DFT results

Calculations on the SiF(SH) + F⁻ channel of DEA to gaseous SiF2(SH) with CCSD(T)//ωB97X-D3(BJ) (remark: not checked against measurements) yield a 0 K thermochemical threshold energy of 1.28 eV.

With B2GP-PLYP-D3(BJ)//ωB97X-D3(BJ), we obtain for the gas-phase dissociative ionization e⁻ + AlMe2(NMe3) → AlMe(NMe3) + CH3⁺ + 2 e⁻ (remark: not checked against measurements) a 0 K thermochemical threshold energy of 12.08 eV.

Calculations on the fragmentation of an isolated PH(SiH3) molecule into PH⁻ and SiH3 upon electron attachment with PBE0-D3(BJ)//ωB97X-D3(BJ) (remark: not checked against measurements) yield a 0 K thermochemical threshold energy of 1.86 eV.

Calculations on the reaction CuCl(PF3)(g) + e⁻ → Cu(PF3)⁺(g) + Cl⁻(g) + e⁻ with B2GP-PLYP-D3(BJ)//ωB97X-D3(BJ) (remark: not checked against measurements) yield a 0 K thermochemical threshold energy of 7.96 eV.

Calculations on dissociative ionization of gas-phase CF2BrI by electron impact to give CFBrI⁺ + F + 2e⁻ with PBE0-D3(BJ)//ωB97X-D3(BJ) yield a 0 K thermochemical threshold energy of 12.49 eV.

Calculations on the gas-phase ion-pair formation e⁻ + CF3OH → CF3⁺ + OH⁻ + e⁻ (parent molecule: trifluoromethanol) with PBE0-D3(BJ)//ωB97X-D3(BJ) (remark: not checked against measurements) yield a 0 K thermochemical threshold energy of 12.22 eV.

With PBE0-D3(BJ)//ωB97X-D3(BJ), we obtain for the gas-phase dissociative ionization e⁻ + C2F5I → CF2I⁺ + CF3 + 2 e⁻ (parent molecule: pentafluoroiodoethane) a 0 K thermochemical threshold energy of 11.76 eV.

With B2GP-PLYP-D3(BJ)//ωB97X-D3(BJ), we obtain for the gas-phase dissociative electron attachment e⁻ + SbH(NHMe)2 → Sb(NHMe)2 + H⁻ (remark: not checked against measurements) a 0 K thermochemical threshold energy of 2.15 eV.

With r²SCAN-D4//ωB97X-D3(BJ), we obtain for the EI fragmentation P(OH)2 + e⁻ → [OH]⁺ + P(OH) + 2e⁻ (gas phase) (remark: not checked against measurements) a 0 K thermochemical threshold energy of 16.97 eV.

Calculations on dissociative electron attachment to gas-phase NbCl yielding Cl⁻ and Nb with ωB97M-V//ωB97X-D3(BJ) (remark: not checked against measurements) yield a 0 K thermochemical threshold energy of 0.95 eV.

Calculations on the gas-phase dissociative ionization e⁻ + triaz → (CH3)2CHNN⁺ (as loosely held pieces) + NiPr + 2 e⁻ (parent molecule: the neutral radical of the 1,3-diisopropyltriazenido ligand) with PBE0-D3(BJ)//ωB97X-D3(BJ) (remark: not checked against measurements) yield a 0 K thermochemical threshold energy of 8.48 eV.

Calculations on the gas-phase dissociative ionization e⁻ + Al2Me6 → AlMe3⁺ + AlMe3 + 2 e⁻ with ωB97M-V//ωB97X-D3(BJ) (remark: not checked against measurements) yield a 0 K thermochemical threshold energy of 9.75 eV.

Calculations on the gas-phase dissociative electron attachment e⁻ + PhCF3 → C7H4F3⁻ (SMILES FC(F)(F)c1[c]cccc1) + H (parent molecule: trifluoromethylbenzene) with PBE0-D3(BJ)//ωB97X-D3(BJ) (remark: not checked against measurements) yield a 0 K thermochemical threshold energy of 3.15 eV.

Calculations on the gas-phase dissociative electron attachment e⁻ + RhCp(CO)(N2) → Rh(CO)(N2)⁻ + Cp with PBE0-D3(BJ)//ωB97X-D3(BJ) (remark: not checked against measurements) yield a 0 K thermochemical threshold energy of 1.59 eV.

Calculations on the gas-phase dissociative ionization e⁻ + n-C3F7I → CF3CF2CFI⁺ + F + 2 e⁻ (parent molecule: heptafluoro-1-iodopropane) with r²SCAN-D4//ωB97X-D3(BJ) yield a 0 K thermochemical threshold energy of 13.23 eV.

Calculations on the gas-phase dissociative ionization e⁻ + AlFI2 → AlI2⁺ + F + 2 e⁻ with ωB97M-V//ωB97X-D3(BJ) (remark: not checked against measurements) yield a 0 K thermochemical threshold energy of 13.61 eV.